Calculations on RaSrTe2 in R-3m with r2SCAN+rVV10 yield an energy of formation of -2.00 eV per atom.
Calculations on YNi3Si in P4mm with r²SCAN yield a volume of 14.4 Å³ per atom.